r²SCAN+rVV10 gives Hg5Te4Se (space group P3m1) a net magnetic moment of 0.00 μB/atom. r²SCAN+rVV10 gives GdThTe6 (space group Pm) (remark: the magnetic order is undecided) a net magnetic moment of 0.00 μB/atom.